First-principles data

* Cu2AuAsSe4 [I-42m]: r2SCAN volume 22.6 Å³/atom
* Ti3N4 [C2/m]: PBEsol volume 10.4 Å³/atom